Simulation summary

Calculations on YAgAuZn (F-43m) with r²SCAN yield an ε_1 at 633 nm of -12 and an imaginary permittivity ε″ at 633 nm of 7.3.

Calculations on PPtY (P6₃/mmc) with r²SCAN yield an yttrium electric field gradient (V_zz) of -0.15 ×10²¹ V/m², an electric field gradient asymmetry η at the yttrium nucleus of 0.00, a phosphorus electric field gradient (V_zz) of -3.02 ×10²¹ V/m² and an electric field gradient asymmetry η at the phosphorus nucleus of 0.00.

Calculations on Fe₂O₉Sr₃Ti (P3̄m1) with HSE yield a theoretical single-spin-channel band gap of 2.22 eV.

Calculations on TiWP2 (P-3m1) with r²SCAN yield a CIE 1976 lightness of 78, an a* of 1, a CIE 1976 b* coordinate of 5 and a chroma (C*_ab) of 6.

Calculations on TbAu2Si2 (I4/mmm) with r²SCAN yield an orbital-resolved DOS at E_F for Tb 5d (eV⁻¹ per Tb atom) of 0.38, an orbital-resolved DOS at E_F for Au 5d (eV⁻¹ per Au atom) of 0.075 and an orbital-resolved DOS at E_F for Si 3p (eV⁻¹ per Si atom) of 0.21.

With r²SCAN+rVV10, we obtain for C₁₄H₂₀Cl₄N₂O₄U (P1̄) a shear modulus of 6.2 GPa, a modulus of elasticity of 16.3 GPa, a Poisson ratio of 0.32, a volumetric mass density of 2.24 g/cm3, an inverse volume compressibility of 14.4 GPa and a universal anisotropy index A^U of 2.9.

Calculations on K2HgS2 (Pbcm) with r²SCAN+rVV10 yield an incompressibility of 20 GPa.

Calculations on BaInIrZn (R3m) with r²SCAN (remark: metallic, and in good metals electrons carry most of the heat) yield an electronic heat conductivity λ_e at 300 K by the Wiedemann–Franz–Lorenz law of 13 W/(m·K), a K/G of 3.37, a compressional wave velocity of 3.16 km/s, a S-wave velocity V_S of 1.46 km/s, an average elastic wave velocity v_m of 1.64 km/s, a Debye temperature T_D of 165 K and a lower limit of lattice thermal conductivity of 0.38 W/(m·K).

With r²SCAN+U, we obtain for K₃PuO₄(OH)₂·2H₂O (P2₁/c) a shortest O–H bond length of 0.97 Å, a shortest Pu–O bond length of 1.86 Å and a shortest K–O bond length of 2.70 Å.

Calculations on PtS₄Y₅ (I4/mmm) with r²SCAN yield a ΔH_f of -2.1 eV per atom.

Calculations on MgCN2 (R-3m) with r²SCAN yield a conduction-band effective mass of 0.95 m_e.

With r²SCAN, we obtain for Ca₄Ga₂Sn₅ (P2/m) a width of the photon-energy range with hyperbolic dispersion of 0.00 eV and a ⟨ε_2^inter⟩ (800–2500 nm) of 49.

With r²SCAN, we obtain for Au₄YZn₂ (I4/mmm) a volume of 18 Å^3/atom.

Calculations on Mg2In3VS8 (R-3m) with HSE yield a theoretical E_g (direct) of 2.06 eV.

With r²SCAN, we obtain for OSc₂Se₂ (C2/m) a shortest Sc–O bond length of 1.99 Å and a shortest Sc–Se bond length of 2.63 Å.

With r²SCAN+U, we obtain for F₆K₂PuTl (P2₁/c) a net spin moment of 0.5 μ_B/atom.

With r²SCAN, we obtain for Cd3PtO2(BO3)2 (C2/m) a b-axis electron effective mass of 3.3 m_e and an effective mass of electrons along the crystallographic c axis of 11 m_e.

With r²SCAN, we obtain for InMo₆S₄Se₄ (P1) a shortest Mo–S bond length of 2.41 Å, a shortest Mo–Se bond length of 2.53 Å and a shortest In–S bond length of 2.59 Å.

With r²SCAN, we obtain for AgCo₂Zn₉ (P4/mmm) a ⟨q_Bader⟩(Co) of -0.14 e, a ⟨q_Bader⟩(Ag) of -0.36 e and a ⟨q_Bader⟩(Zn) of 0.07 e.

Calculations on Mg6Bi2AsN (Fm-3m) with r²SCAN yield an E(VB) − E(VB−1) of 0.00 eV.

Calculations on BiIn₁₄Sb (Amm2) with r²SCAN yield an orbital-resolved DOS at E_F for In 5s (eV⁻¹ per In atom) of 0.097, an orbital-resolved DOS at E_F for In 5p (eV⁻¹ per In atom) of 0.31, an orbital-resolved DOS at E_F for Bi 6s (eV⁻¹ per Bi atom) of 0.032, an orbital-resolved DOS at E_F for Bi 6p (eV⁻¹ per Bi atom) of 0.41, an orbital-resolved DOS at E_F for Sb 5s (eV⁻¹ per Sb atom) of 0.043 and an orbital-resolved DOS at E_F for Sb 5p (eV⁻¹ per Sb atom) of 0.40.

Calculations on AuLa₂ (C2/m) with r²SCAN yield a (ρλ)_max (worst transport axis) of 25.2 ×10⁻¹⁶ Ω m².

With r²SCAN, we obtain for AsBi₂Pt₆ (C2/m) a shortest Pt–As bond length of 2.48 Å and a shortest Pt–Bi bond length of 2.95 Å.

With r²SCAN+U, we obtain for F₄GeMn (Pmn2₁) a number of electrons in occupied 3d states per Mn atom of 5.1, a normalized first moment of the occupied Mn 3d projected density of states about the VBM of -2.06 eV, a number of electrons in occupied 4s states per Ge atom of 1.7, a normalized first moment of the occupied Ge 4s projected density of states about the VBM of -3.74 eV, a number of electrons in occupied 4p states per Ge atom of 1.0 and a normalized first moment of the occupied Ge 4p projected density of states about the VBM of -3.63 eV.